First-principles data

Within LDA, the neutral hydrogen vacancy (12-fold site) in Sr2H3I (P-3m1) (24-atom cell) (remark: doubtful: the moment doesn't fit the electron count, so bands are partly filled on this k-mesh) is found to have a net spin magnetic moment per cell of 0.778 μB and a maximum atom-resolved spin moment of 0.019 μB.